DFT results

the reaction Co(acac)2* → Co(acac)* + acac* on Si-terminated CoSi2(111) precovered with 2.7 acac per nm² (1.49 nm² cell, acac: acetylacetonate) was studied in rev-vdW-DF2 (remark: the barrier may be far too high, as the path may not begin at the reactant's lowest pose; the layer rearranges into a higher form than its reference, and a lower one may exist; the search may have missed a lower arrangement of the layer), where its Co-O bond length in the transition state (breaking bond) equals 2.51 Å, its absolute value of the transition-state imaginary frequency, frozen slab equals 63 cm⁻¹, its net Bader charge of the adsorbate at the transition state equals -2.29 e and its change in forward activation energy on including zero-point energy equals -0.06 eV.